## TiN(111) with NH adsorbed at 100% of the lattice positions that the next N atoms would occupy, I atom (in I3Ti; bonded to Ti; accepting an H bond from N; one of 3 alike) of the adsorbed product of the step N-H* + TiI4 → N-TiI3* + HI, 1.08 nm⁻² coverage
r2SCAN+rVV10 results
remark: an idealized termination; the product may have lower forms
bond length I-Ti: 2.75 Å
hydrogen-bond length from H to its acceptor (accepted from N): 2.44 Å
height above the adsorbate-free surface's top heavy atom: 3.0 Å